Computed values

Q: What does r²SCAN+rVV10 give for perovskite SrZrO3 with 1 Sr for Zr and 1 O vacancy in 8 formula units (lowest arrangement found, stress-free, space group P1, pseudocubic axes a ≤ b ≤ c) (remark: not checked against measurements; includes local shifts around the defects)?
A: The mean polar displacement of Zr along a is 0.061 Å, the mean polar displacement of Zr along b is 0.016 Å and the mean polar displacement of Zr along c is 0.035 Å.

Task: estimate the GGA-PBEsol result for perovskite SrZrO3 with 1 Zr for Sr and 1 Sr vacancy in 8 formula units (lowest arrangement found, stress-free, space group Pmm2, pseudocubic axes a ≤ b ≤ c) (remark: not checked against measurements; includes local shifts around the defects).
Answer: mean polar displacement of Zr along a 0.000 Å, mean polar displacement of Zr along b 0.000 Å and mean polar displacement of Zr along c 0.099 Å

Q: What does r²SCAN+rVV10 give for perovskite SrZrO₃ with 2 Y substituting for Sr and 1 Sr vacancy per 8 formula units (most stable configuration found, stress-free, Pm symmetry, pseudocubic setting (a ≤ b ≤ c)) (remark: not checked against measurements; includes local shifts around the defects)?
A: The mean polar displacement of Zr along a is 0.037 Å, the mean polar displacement of Zr along b is 0.000 Å, the mean polar displacement of Zr along c is 0.043 Å and the ionic polarization from formal charges is 12.9 μC/cm².